First-principles data

formula  space group  method  result
CaAuIn5  P4/mmm  r2SCAN meta-GGA  ε2^inter(3 eV) 13; ε2^inter(5 eV) 2.9
Ti5O2  C2/c  r2SCAN meta-GGA  ε2^inter(0.5 eV) 55; ε2^inter(0.75 eV) 44; ε2^inter(1 eV) 34; ε2^inter(1.25 eV) 27; ε2^inter(1.5 eV) 24; ε2^inter(2 eV) 22
SrCaCuSi3  Fmmm  r2SCAN meta-GGA  ε2^inter(3 eV) 13; ε2^inter(5 eV) 7.2
Y3Mg3AgAl2  P-62m  r2SCAN meta-GGA  ε2^inter(0.5 eV) 71; ε2^inter(0.75 eV) 40; ε2^inter(1 eV) 35; ε2^inter(1.25 eV) 30; ε2^inter(1.5 eV) 27; ε2^inter(2 eV) 21